amorphous HfO2 with 6.7 OH per nm², gain peak (mostly the O-H stretch of OH bonded to two Hf) in the infrared difference spectrum (after less before, reacting groups only, field normal to the surface, 20 cm-1 line width) of the step O-H* + MoO2Cl2 → O-MoO2Cl* + HCl, 1.2 nm² cell
functional: r²SCAN+rVV10
remark: such values missed their lab check in r2SCAN+rVV10; one small patch, and a learned potential made the glass; the product may have lower forms
wave number (harmonic): 3796 cm^-1

HfO<sub>2</sub>:Y (monoclinic P21/c, Y = 6.25% of cations, compensating V_O = 1.56% of O sites, adjacent cation planes ⊥ polar-phase b filled sequentially with Y), stress-free, Hf30Y2O63 cell
functional: DFT (LDA)
remark: not checked against measurements
tr(ε<sub>∞</sub>)/3: 4.91